DFT results

We ran HSE06 on La3Lu3Bi2O6 (Cm) (remark: doubtful) and found that its conduction-band effective mass is 2.20 m_0.
When Ba5MgS6 (barium magnesium sulfide) (C2/m, No. 12) is calculated with PBEsol, the harmonic mean of the directional hole effective masses is 0.557 m_0, the polycrystalline shear modulus in the Voigt-Reuss-Hill approximation is 23.88 GPa, the polycrystalline Young's modulus (Hill) is 61.32 GPa, the polycrystalline Poisson's ratio ν (Hill average) is 0.284 and the longitudinal sound speed in the polycrystalline material is 4.311 km s⁻¹.
When the Ta-Nb-Zn compound TaNbZn (P4/nmm, No. 129) is calculated with r2SCAN, the volume per atom is 17.0 Å³ per atom.
When TiIrPtNi (Pmmm) is calculated with r2SCAN+SOC, the DOS near E_F (about ±0.2 eV) is 0.766 states/eV per atom.